Computed values

Task: estimate the r²SCAN result for CsEuB<sub>3</sub>H<sub>12</sub> [P2<sub>1</sub>2<sub>1</sub>2, #18].
Answer: site moments (Eu) 6.75 μB